Calculated properties

crystal	space group	functional	result
Sr3Rh2O7	Ccce	DFT-HSE06	calculated least direct gap 1.14 eV
CuMn5(PO4)4	P21	r2SCAN+U	energy of formation -2.31 eV per atom
CaRu2C2	Fddd	DFT-r2SCAN	permittivity at 633 nm (ε1) 12; permittivity at 633 nm (ε2) 20
BaEuMgSb2	Cmc21	r2SCAN+rVV10	log moment slope with log volume -0.02; hydrostatic bulk modulus 34.0 GPa
Zr6CuP2	P-62m	DFT-r2SCAN	resistivity times mean free path along worst axis 25.8 ×10⁻¹⁶ Ω m²
C7H15NO3	P21	r2SCAN+rVV10	energy above hull 139 meV/atom; cohesive energy 4.30 eV/atom; density 1.37 g/cm³
Sr2ZnZrSe5	Cmc21	r2SCAN+rVV10	electron mass (along a) 0.21 m_e; electron mass (along c) 1.1 m_e; electron mass (along b) 12 m_e
TlAg2TaS4	Ama2	r2SCAN+rVV10	energy above hull 43 meV/atom; cohesive energy 4.26 eV/atom; density 5.69 g/cm³; formation energy with spin-orbit coupling -0.573 eV/atom